orthorhombic Ca₅Au₂Sn (Fmmm, orthorhombic), neutral Sn-on-Ca antisite (site 1 of 3), simulation box of 32 atoms by r²SCAN → average outward relaxation of the first-neighbor shell around the defect 0.052 Å, maximum change in position of a host atom 0.190 Å
Ca3Ag2 (P4/mbm), (100) surface, 4.0 Å film by GGA-PBEsol → electron work function 2.80 eV
BaSrSiO4 (P21/m), neutral O vacancy (site 2 of 3), 56-atom cell, from the pure elements by r²SCAN → E_form 6.23 eV
orthorhombic CdZn₃S₃Se (Pma2, orthorhombic), In dopant on a Cd site, site fraction 1/4 by HSE (remark: doubtful: it includes the strain energy of another functional's geometry) → ΔE_sub 1.64 eV